When the (110) surface of zinc blende magnesium selenide (film thickness 4.2 Å) is calculated with r2SCAN, the CBM depth below vacuum is 3.0 eV.
When η2-AlCu is calculated with r2SCAN (remark: doubtful: it includes the strain energy of another functional's geometry), the E_form is -0.2 eV per atom. When it is measured, the formation enthalpy is -9.8 kcal/mol (298 K).
We ran revPBE+D3(BJ) on a neutral Ga-on-P antisite in GaAlP2 (P-4m2) (32-atom cell) (remark: doubtful: the moment doesn't fit the electron count, so bands are partly filled on this k-mesh) and found that its total spin moment ms of the cell is 0.889 Bohr magnetons and its highest spin magnetic moment among all atomic sites is 0.275 Bohr magnetons.
When the neutral Mg self-interstitial (Mg(i)) in ordered MgS0.5Te0.5 (P3m1) (32-atom simulation cell) is calculated with LDA (remark: doubtful), the total spin moment ms of the cell is 0.218 Bohr magnetons and the highest spin magnetic moment among all atomic sites is 0.149 Bohr magnetons.
We ran PBEsol on the (001) surface of RbFeS2 (C2/c) (4.8 Å film) and found that its average distance from each atom to its closest neighbor is 2.411 angstrom, its film thickness t from the outermost nuclear positions is 3.532 angstrom and its shortest nearest-neighbor distance is 2.061 angstrom.
We ran LDA on Pb substituting for Mg in B2 MgSc (Pm-3m) (1 in 16) and found that its density of states within about 0.4 eV of the Fermi energy is 1.103 states/eV per atom.
We ran r2SCAN on Li3In2CoO6 (C2/m) and found that its volume is 10 Å^3/atom.
We ran PBE on the (110) surface of rock salt lead selenide (film thickness 4.4 Å) and found that its CBM depth below vacuum is 3.2 eV. Experiment gives PbSe (Fm-3m) an electron affinity of 4.2 eV.
When Ge at the As position (Ge(As)) (next to 2 Al and 2 Ga) in Ga2AlAs3 (Imm2) (substituted fraction x = 1/15) is calculated with PBE, the a is 4.075 angstrom, the b is 12.20 angstrom, the c-axis length is 5.776 angstrom, the average distance from the dopant site to its 4 nearest neighbors is 2.469 angstrom and the ΔV/V (per-atom volumes) is 0.300 %.
When a neutral vacancy on the B sublattice (v(B)) (site 2 of 2) in ScVB4 (Pmmm) (24-site supercell, all Δμ = 0 relative to the elemental phases) is calculated with LDA (remark: doubtful: it includes the strain energy of another functional's geometry), the formation energy is 3.3 eV.
We ran PBE on sodium bismuth fluoride (R-3m) (remark: doubtful) and found that its hole effective mass (harmonic mean over directions) is 3.528 m₀.
We ran PBEsol on the (100) surface of HfZrAl6 (I4mm) (9.9 Å film) and found that its average distance from each atom to its closest neighbor is 2.811 angstrom, its film thickness t from the outermost nuclear positions is 8.301 angstrom and its shortest nearest-neighbor distance is 2.774 angstrom.